DFT results

Crystal & Space group & Theory & Result \\
\hline
LiPuO2(PO4) & P-1 & r2SCAN shifted to the HSE06 gap & refractive index for 589 nm light polarised at an angle of 23° to the b-axis 1.85; RI at 589 nm (46° from the c axis) 1.88; refractive index n for 589 nm light polarised in a different direction, also at 46° to [001] 1.92 \\
Ca2Ru2As2N & C2/m & r2SCAN meta-GGA & wavelength of the dip in R(λ) 450 nm; minimum reflectance of the dip 40 % \\
tetragonal Mn$_2$PuSi$_2$ & I4/mmm & r2SCAN meta-GGA & average Pu Bader charge 1.32 e; average Mn Bader charge 0.32 e; average Si Bader charge -0.98 e \\
rhombohedral SnIn$_4$MgS$_8$ & R3m & r2SCAN meta-GGA & enthalpy of formation -0.79 eV atom⁻¹ \\
tetragonal V$_2$GaO$_4$ & I4$_1$/amd & r2SCAN+U & CIELAB lightness 43; a* coordinate in CIELAB color space -2; CIELAB b* -4; metric chroma C*$_{ab}$ 4 \\
hexagonal Zr$_3$C$_2$Bi & P6$_3$/mmc & r2SCAN meta-GGA & density of states at the Fermi level with spin-orbit coupling 0.33 per eV per atom \\
monoclinic YTbO$_2$Te & P2$_1$/m & r2SCAN meta-GGA & enthalpy of formation -3.28 eV atom⁻¹ \\
Dion–Jacobson Ta$_2$LaRbO$_7$ & - & r2SCAN shifted to the HSE06 gap & ordinary index n$_o$ at 589 nm (E ⊥ c) 1.96; refractive index along the c axis at 589 nm 2.01 \\